First-principles data

Crystal  System  Functional  Remark  Segregation energy from a substitutional site in bulk Ir (negative if bound) (most stable site) [eV]
aluminum at the Σ3 (111)[1$\bar{1}$0] symmetric tilt grain boundary in fcc iridium  one segregated atom for every 0.77 nm² of boundary  r2SCAN  this method missed its lab check  -0.15
interfacial Th in the Ir(111)/N-TiN(111) coincidence interface (N-terminated TiN)  solute coverage 1 atom per 1.02 nm², 16:13 coincidence cell, 13.9° rotation, TiN strained 0.8% and 0.8%  r2SCAN  not checked against measurements; an idealized interface, with no sites tried inside the TiN  -5.36